Crystal; Space group; Case; Method; Work function [eV]
cubic OsMnTi2(221) surface; Fm-3m, #225; -; r²SCAN; 3.80
trigonal Ag2Pd7(2-1-12) surface; P-31m, #162; -; RPBE; 4.68
CsCl-type YSb; Pm-3m; (321) surface; r2SCAN+rVV10; 4.02
Cr3Si-type SnMo3(211) surface; -; -; r2SCAN+rVV10; 4.39
antiperovskite AlLa3N(210) surface; -; -; r²SCAN; 2.62
rhombohedral Sn2CdAs2(01-18) surface; R-3m, #166; -; r²SCAN; 4.28
hexagonal Al2Pd3Hf3(11-20) surface; P63/mcm, #193; -; r²SCAN; 4.06
rhombohedral Ga2Zn3Cu4(10-17) surface; R-3m, #166; -; r²SCAN; 4.53
L10 IrNb(112) surface; -; -; r2SCAN+rVV10; 3.96
trigonal Bi2Ce3S(10-12) surface; P-3m1, #164; -; r²SCAN; 3.21
cubic CdTm3N(211) surface; Pm-3m, #221; -; r²SCAN; 3.17
cherepanovite (RhAs); -; (001) facet; r2SCAN+rVV10; 4.83
tetragonal VZrN(001) surface; P4/nmm, #129; -; r²SCAN; 2.53
cubic PtPdNb6(210) surface; Pm-3, #200; -; r²SCAN; 4.04
orthorhombic Al4Ag4Sc3(103) surface; Immm, #71; -; r²SCAN; 3.38
tetragonal Co3Ti2Sc(103) surface; P4/mmm, #123; -; r²SCAN; 4.06
rhombohedral CoV3Hf2(12-32) surface; R-3m, #166; NSP calculation; r²SCAN; 3.82
Hf2MoSi2; P4/mbm; (210) surface; r²SCAN; 4.28
rhombohedral Zn2CuLi2(01-12) surface; R-3m, #166; -; r²SCAN; 2.89
cubic Al2Ti3O(110) surface; P4132, #213; -; r²SCAN; 4.04
rhombohedral Y2SiTe(10-14) surface; R-3m, #166; -; r²SCAN; 3.94
Y2Zr3Si4; P41212; (101) surface; r2SCAN+rVV10; 4.23
orthorhombic Sn3Ag2Sr3(041) surface; Cmcm, #63; -; r2SCAN+rVV10; 2.67
cubic Ru3Ta(111) surface; Pm-3m, #221; -; r²SCAN; 4.72